Relaxed structures from a DFT study of OH adsorbed on Si-terminated CoSi2(111) precovered with 9.9 N per nm²

They can include metastable forms and reference structures, such as a clean host or a free molecule. Learned potentials proposed many of the starting structures, and made any amorphous part.

A slab (Co36HN11OSi72), relaxed in rev-vdW-DF2 with the first 54 atoms held:
121
Lattice="11.3475 0 0 -5.6737 9.8272 0 0 0 25" pbc="T T F"
Si 0 2.184 6
Si 3.783 2.184 6
Si 7.565 2.184 6
Si -1.891 5.46 6
Si 1.891 5.46 6
Si 5.674 5.46 6
Si -3.782 8.735 6
Si 0 8.735 6
Si 3.783 8.735 6
Co 1.891 1.092 6.772
Co 5.674 1.092 6.772
Co 9.456 1.092 6.772
Co 0 4.368 6.772
Co 3.783 4.368 6.772
Co 7.565 4.368 6.772
Co -1.891 7.643 6.772
Co 1.891 7.643 6.772
Co 5.674 7.643 6.772
Si 0 0 7.544
Si 3.783 0 7.544
Si 7.565 0 7.544
Si -1.891 3.276 7.544
Si 1.891 3.276 7.544
Si 5.674 3.276 7.544
Si -3.783 6.552 7.544
Si 0 6.552 7.544
Si 3.783 6.552 7.544
Si 1.891 1.092 9.088
Si 5.674 1.092 9.088
Si 9.456 1.092 9.088
Si 0 4.368 9.088
Si 3.783 4.368 9.088
Si 7.565 4.368 9.088
Si -1.891 7.643 9.088
Si 1.891 7.643 9.088
Si 5.674 7.643 9.088
Co 0 0 9.861
Co 3.783 0 9.861
Co 7.565 0 9.861
Co -1.891 3.276 9.861
Co 1.891 3.276 9.861
Co 5.674 3.276 9.861
Co -3.783 6.552 9.861
Co 0 6.552 9.861
Co 3.783 6.552 9.861
Si 0 2.184 10.633
Si 3.783 2.184 10.633
Si 7.565 2.184 10.633
Si -1.891 5.46 10.633
Si 1.891 5.46 10.633
Si 5.674 5.46 10.633
Si -3.782 8.735 10.633
Si 0 8.735 10.633
Si 3.783 8.735 10.633
Si 0.035 6.519 12.143
Si -3.776 6.565 12.138
Si 3.828 0.052 12.186
Si 11.288 0.085 12.164
Si 1.987 3.226 12.182
Si 9.398 3.186 12.204
Si 5.728 3.253 12.241
Si 3.849 6.558 12.156
Si 1.794 9.817 12.206
Co 1.953 5.431 12.825
Co -1.86 5.42 12.869
Co 3.731 8.795 12.896
Co -3.82 8.892 12.866
Co 0.01 2.228 12.952
Co 5.754 5.499 13.104
Co -0.124 8.608 13.099
Co 3.874 2.166 13.218
Co 7.512 2.056 13.332
Si 0.101 4.384 13.639
Si 1.889 7.645 13.648
Si 5.664 7.745 13.617
Si 3.844 4.364 13.71
Si -2.112 7.604 13.656
Si 1.915 1.192 13.805
Si 7.681 4.236 13.813
Si 5.649 0.875 13.925
Si 9.537 1.122 13.926
Si -1.652 5.346 15.04
Si 2.009 5.544 15.008
Si 3.893 8.698 15.105
Si -3.824 8.939 15.098
Si 0.197 2.378 15.218
Si 6.556 5.86 15.188
Si -0.025 8.171 15.37
Co 4.291 5.759 15.542
Si 4.15 2.039 15.586
Si 7.158 2.279 15.768
Co -2.918 7.107 15.936
Co 2.135 7.535 15.942
Co 5.786 7.834 15.936
Co 0.306 4.509 16.045
N -0.888 6.686 16.054
Co 1.637 1.057 16.224
Co 8.098 4.479 16.236
N 5.537 2.855 16.311
Co 10.344 0.747 16.351
Co 5.327 0.183 16.506
N 2.881 2.509 16.636
N 7.116 0.776 16.721
Si -1.659 2.935 16.834
Si 2.396 4.097 16.981
Si 5.471 4.421 16.997
Si 2.796 9.64 17.088
Si -2.334 9.033 17.402
N 3.883 5.119 17.506
Si 4.066 6.973 17.464
N -1.341 4.477 17.553
Si -5.366 9.43 17.726
Si -1.17 6.184 17.756
Si 7.098 6.596 17.776
N 2.715 8.01 17.771
N 6.81 4.933 17.907
N 1.938 0.029 17.962
N -2.618 7.233 18.026
N 5.671 7.63 18.087
H 0.825 7.06 18.507
O -0.031 6.677 18.803

A slab (Co36HN11OSi72), relaxed in rev-vdW-DF2 with the first 54 atoms held:
121
Lattice="11.3475 0 0 -5.6737 9.8272 0 0 0 25" pbc="T T F"
Si 0 2.184 6
Si 3.783 2.184 6
Si 7.565 2.184 6
Si -1.891 5.46 6
Si 1.891 5.46 6
Si 5.674 5.46 6
Si -3.782 8.735 6
Si 0 8.735 6
Si 3.783 8.735 6
Co 1.891 1.092 6.772
Co 5.674 1.092 6.772
Co 9.456 1.092 6.772
Co 0 4.368 6.772
Co 3.783 4.368 6.772
Co 7.565 4.368 6.772
Co -1.891 7.643 6.772
Co 1.891 7.643 6.772
Co 5.674 7.643 6.772
Si 0 0 7.544
Si 3.783 0 7.544
Si 7.565 0 7.544
Si -1.891 3.276 7.544
Si 1.891 3.276 7.544
Si 5.674 3.276 7.544
Si -3.783 6.552 7.544
Si 0 6.552 7.544
Si 3.783 6.552 7.544
Si 1.891 1.092 9.088
Si 5.674 1.092 9.088
Si 9.456 1.092 9.088
Si 0 4.368 9.088
Si 3.783 4.368 9.088
Si 7.565 4.368 9.088
Si -1.891 7.643 9.088
Si 1.891 7.643 9.088
Si 5.674 7.643 9.088
Co 0 0 9.861
Co 3.783 0 9.861
Co 7.565 0 9.861
Co -1.891 3.276 9.861
Co 1.891 3.276 9.861
Co 5.674 3.276 9.861
Co -3.783 6.552 9.861
Co 0 6.552 9.861
Co 3.783 6.552 9.861
Si 0 2.184 10.633
Si 3.783 2.184 10.633
Si 7.565 2.184 10.633
Si -1.891 5.46 10.633
Si 1.891 5.46 10.633
Si 5.674 5.46 10.633
Si -3.782 8.735 10.633
Si 0 8.735 10.633
Si 3.783 8.735 10.633
Si 3.827 6.547 12.143
Si -0.011 0.039 12.168
Si 3.793 0.017 12.163
Si 1.93 3.22 12.163
Si 9.416 3.17 12.194
Si 5.727 3.266 12.209
Si -3.745 6.546 12.165
Si -0.003 6.581 12.17
Si 1.828 9.806 12.187
Co 1.904 5.428 12.835
Co -1.838 5.392 12.878
Co -3.778 8.801 12.908
Co 3.748 8.763 12.881
Co 0.004 2.182 12.959
Co 3.817 2.178 13.117
Co 5.731 5.47 13.084
Co -0.125 8.678 13.21
Co 7.549 2.077 13.261
Si 3.781 4.399 13.632
Si 1.884 7.626 13.622
Si 5.659 7.704 13.622
Si 5.657 1.001 13.696
Si 0.071 4.348 13.675
Si 1.902 1.115 13.796
Si 7.708 4.261 13.799
Si -2.047 7.545 13.827
Si 9.53 1.066 13.901
Si 1.859 5.538 15.05
Si -1.646 5.392 15.112
Si 3.82 8.629 15.089
Si -3.907 8.83 15.139
Si 0.167 2.281 15.217
Si 6.455 5.772 15.2
Si 4.079 2.364 15.277
Si 0.041 8.676 15.506
Si 7.235 2.293 15.613
Co 4.169 5.63 15.57
Co 1.996 7.556 15.901
Co -3.046 6.932 15.997
Co 5.668 7.742 15.951
Co 0.22 4.438 16.078
Co 1.64 0.992 16.218
N 5.554 2.825 16.187
Co 8.07 4.374 16.207
Co 10.292 0.623 16.334
N 3.007 2.343 16.637
N 7.075 0.847 16.703
Co 5.241 1.02 16.79
Si 9.641 2.763 16.802
N -0.955 9.096 16.891
Si 2.377 3.961 16.959
Si 5.407 4.355 17.008
Si 2.685 9.56 17.058
Si -2.531 8.658 17.385
N 3.801 5.028 17.532
Si 3.954 6.915 17.465
N -1.454 4.241 17.625
Si -1.31 5.943 17.626
Si 5.962 9.32 17.702
Si 6.981 6.43 17.818
N 2.614 7.96 17.796
N 6.728 4.771 17.966
N -3.733 9.708 17.96
N -2.709 7.002 18.112
N 5.587 7.522 18.099
H 0.717 6.89 18.248
O -0.159 6.593 18.579

A slab (Co36HN11OSi72), relaxed in rev-vdW-DF2 with the first 54 atoms held:
121
Lattice="11.3475 0 0 -5.6737 9.8272 0 0 0 25" pbc="T T F"
Si 0 2.184 6
Si 3.783 2.184 6
Si 7.565 2.184 6
Si -1.891 5.46 6
Si 1.891 5.46 6
Si 5.674 5.46 6
Si -3.782 8.735 6
Si 0 8.735 6
Si 3.783 8.735 6
Co 1.891 1.092 6.772
Co 5.674 1.092 6.772
Co 9.456 1.092 6.772
Co 0 4.368 6.772
Co 3.783 4.368 6.772
Co 7.565 4.368 6.772
Co -1.891 7.643 6.772
Co 1.891 7.643 6.772
Co 5.674 7.643 6.772
Si 0 0 7.544
Si 3.783 0 7.544
Si 7.565 0 7.544
Si -1.891 3.276 7.544
Si 1.891 3.276 7.544
Si 5.674 3.276 7.544
Si -3.783 6.552 7.544
Si 0 6.552 7.544
Si 3.783 6.552 7.544
Si 1.891 1.092 9.088
Si 5.674 1.092 9.088
Si 9.456 1.092 9.088
Si 0 4.368 9.088
Si 3.783 4.368 9.088
Si 7.565 4.368 9.088
Si -1.891 7.643 9.088
Si 1.891 7.643 9.088
Si 5.674 7.643 9.088
Co 0 0 9.861
Co 3.783 0 9.861
Co 7.565 0 9.861
Co -1.891 3.276 9.861
Co 1.891 3.276 9.861
Co 5.674 3.276 9.861
Co -3.783 6.552 9.861
Co 0 6.552 9.861
Co 3.783 6.552 9.861
Si 0 2.184 10.633
Si 3.783 2.184 10.633
Si 7.565 2.184 10.633
Si -1.891 5.46 10.633
Si 1.891 5.46 10.633
Si 5.674 5.46 10.633
Si -3.782 8.735 10.633
Si 0 8.735 10.633
Si 3.783 8.735 10.633
Si 3.834 6.535 12.127
Si 0.003 0.03 12.162
Si 1.906 3.196 12.157
Si 9.409 3.185 12.191
Si 5.709 3.278 12.199
Si -3.748 6.549 12.173
Si -0.02 6.598 12.191
Si -1.842 9.774 12.204
Si 1.843 9.811 12.202
Co 1.893 5.407 12.825
Co -1.85 5.411 12.896
Co -3.768 8.789 12.921
Co 3.765 8.757 12.866
Co -0.023 2.165 12.958
Co 3.793 2.147 13.089
Co 5.711 5.474 13.085
Co 7.52 2.098 13.234
Co -0.062 8.633 13.516
Si 5.644 1.006 13.643
Si 3.765 4.383 13.604
Si 1.945 7.588 13.551
Si 5.656 7.709 13.623
Si 0.046 4.33 13.667
Si 1.872 1.101 13.807
Si 7.689 4.274 13.799
Si 9.489 1.057 13.887
Si -2.062 7.549 13.898
Si -1.686 5.376 15.134
Si 1.791 5.51 15.054
Si 3.761 8.614 15.083
Si 0.111 2.241 15.216
Si 4.005 2.355 15.235
Si 6.425 5.787 15.196
Si -3.925 8.816 15.16
Co 4.103 5.667 15.527
Si 7.127 2.28 15.586
Co 1.831 7.602 15.787
Si 0.067 9.122 15.814
Co 5.616 7.743 15.956
N 5.475 2.884 16.143
Co 0.186 4.371 16.075
Co -3.081 6.925 16.055
Co 7.997 4.362 16.217
Co 10.177 0.621 16.345
Co 1.581 0.966 16.25
N 6.818 0.705 16.586
N 3.026 2.264 16.698
Si 9.566 2.76 16.796
Co 4.954 1.251 16.945
Si 2.326 3.892 16.965
Si 5.331 4.395 16.977
Si 2.582 9.555 17.046
N -1.077 9.24 17.135
Si 3.84 6.912 17.414
N 3.711 5.024 17.489
Si -2.629 8.684 17.48
N -1.519 4.239 17.622
Si -1.444 5.951 17.625
N 2.476 7.934 17.718
Si 5.83 9.319 17.722
Si 6.871 6.447 17.848
N 6.637 4.782 17.966
N -3.879 9.704 18.013
N 5.457 7.52 18.101
H 0.613 6.906 18.165
N -2.832 7.014 18.18
O -0.25 6.597 18.52

A slab (Co36N11Si72), relaxed in rev-vdW-DF2 with the first 54 atoms held:
119
Lattice="11.3475 0 0 -5.6737 9.8272 0 0 0 25" pbc="T T F"
Si 0 2.184 6
Si 3.783 2.184 6
Si 7.565 2.184 6
Si -1.891 5.46 6
Si 1.891 5.46 6
Si 5.674 5.46 6
Si -3.782 8.735 6
Si 0 8.735 6
Si 3.783 8.735 6
Co 1.891 1.092 6.772
Co 5.674 1.092 6.772
Co 9.456 1.092 6.772
Co 0 4.368 6.772
Co 3.783 4.368 6.772
Co 7.565 4.368 6.772
Co -1.891 7.643 6.772
Co 1.891 7.643 6.772
Co 5.674 7.643 6.772
Si 0 0 7.544
Si 3.783 0 7.544
Si 7.565 0 7.544
Si -1.891 3.276 7.544
Si 1.891 3.276 7.544
Si 5.674 3.276 7.544
Si -3.783 6.552 7.544
Si 0 6.552 7.544
Si 3.783 6.552 7.544
Si 1.891 1.092 9.088
Si 5.674 1.092 9.088
Si 9.456 1.092 9.088
Si 0 4.368 9.088
Si 3.783 4.368 9.088
Si 7.565 4.368 9.088
Si -1.891 7.643 9.088
Si 1.891 7.643 9.088
Si 5.674 7.643 9.088
Co 0 0 9.861
Co 3.783 0 9.861
Co 7.565 0 9.861
Co -1.891 3.276 9.861
Co 1.891 3.276 9.861
Co 5.674 3.276 9.861
Co -3.783 6.552 9.861
Co 0 6.552 9.861
Co 3.783 6.552 9.861
Si 0 2.184 10.633
Si 3.783 2.184 10.633
Si 7.565 2.184 10.633
Si -1.891 5.46 10.633
Si 1.891 5.46 10.633
Si 5.674 5.46 10.633
Si -3.782 8.735 10.633
Si 0 8.735 10.633
Si 3.783 8.735 10.633
Si 0.036 6.521 12.146
Si -3.772 6.56 12.138
Si 3.829 0.053 12.186
Si 11.288 0.081 12.163
Si 1.988 3.232 12.182
Si 9.401 3.183 12.207
Si 5.73 3.259 12.245
Si 3.844 6.559 12.155
Si 1.793 9.816 12.204
Co 1.95 5.436 12.832
Co -1.854 5.413 12.87
Co 3.727 8.793 12.894
Co -3.816 8.887 12.858
Co 0.014 2.224 12.951
Co 5.749 5.507 13.094
Co -0.122 8.614 13.097
Co 3.874 2.173 13.214
Co 7.516 2.054 13.325
Si 0.101 4.38 13.647
Si 5.662 7.748 13.611
Si 3.845 4.37 13.713
Si -2.103 7.596 13.652
Si 1.884 7.649 13.66
Si 1.921 1.186 13.792
Si 7.681 4.242 13.805
Si 5.646 0.881 13.918
Si 9.541 1.116 13.919
Si 2.002 5.551 15.02
Si -1.632 5.355 15.062
Si 3.888 8.686 15.103
Si -3.811 8.928 15.08
Si 0.219 2.367 15.217
Si 6.565 5.871 15.181
Si -0.055 8.164 15.376
Co 4.293 5.781 15.53
Si 4.149 2.047 15.584
Si 7.143 2.266 15.741
Co -2.905 7.116 15.937
Co 5.792 7.848 15.929
Co 0.317 4.493 16.047
Co 2.117 7.545 15.967
N -0.922 6.711 16.063
Co 1.654 1.031 16.22
Co 8.086 4.457 16.186
Co 10.352 0.741 16.337
N 5.538 2.865 16.306
Co 5.322 0.185 16.511
N 2.88 2.51 16.633
N 7.115 0.774 16.709
Si 9.66 2.871 16.806
Si 2.389 4.094 16.999
Si 5.483 4.435 16.986
Si 2.807 9.659 17.082
N -1.432 4.482 17.38
Si -2.329 9.036 17.436
N 3.888 5.126 17.487
Si 4.077 6.979 17.463
N 2.753 8.04 17.745
Si -5.362 9.433 17.729
Si 7.11 6.603 17.791
N 6.813 4.942 17.911
Si -1.007 6.161 17.883
N 1.936 0.052 17.976
N -2.625 7.27 17.986
N 5.676 7.634 18.08
